| Crystal | Symmetry | Functional | Remark | Computed electronic band gap [eV] |
|---|---|---|---|---|
| tetragonal TaSiAs | #129 | DFT-LDA | - | 0.00 |
| orthorhombic sodium holmium titanium oxide NaHoTi2O6 | #31 | HSE06 hybrid DFT | 4f levels left out | 4.09 |